compound  system  theory  remark  result
amorphous In-Ga-Zn-O (In:Ga:Zn = 1:3:6)  O atom (bonded to 1 Ga and 2 Zn at 1.80 to 1.88 Å), defect-free, melt-quenched sample 3  LAK on r2SCAN geometries  such values missed their lab check; a learned potential made the glass  quadrupole coupling C_Q of ¹⁷O 4.61 MHz
amorphous SiO2 with 4.1×10¹⁴ OH/cm²  HfCl4 adsorbed on a full inhibitor layer of acetic acid (bound by AcOH + OH* → C2H3O2* + H2O; 3.4 per nm²), less one molecule per cell,, at a gas pressure of 10 Pa, in a 1.45 nm² simulation cell  transition-state theory on ωB97M-V//r2SCAN+rVV10  not checked against measurements; one patch of a glass that a learned potential made; the slab has a lower form; with estimated vibrations  log10 of the equilibrium fractional coverage by the intact molecule, ignoring reactions (250 °C) -0.8